Simulation summary

When the reaction Sr-O + HCl → Sr-Cl + H-O of one molecule with one Sr-O bond in amorphous SrTiO3 (at one 2.48 Å bond picked for a low transition state, with the attacked Sr bonded to 7 O, and the leaving O to 1 Ti and 3 Sr at angles of 96°, 98° and 156° to the bond, in the product) is calculated with r2SCAN+rVV10 (remark: a learned potential made the glass; other bonds change too; the molecule falls apart with no barrier; the attacked bond doesn't fully break), the Bader charge on the attacked Sr atom is 1.65 e, the q<sub>Bader</sub>(leaving O) is -1.38 e, the Bader charge of the molecule-derived Cl is -0.81 e and the partial charge (Bader) on the transferred H is 0.62 e.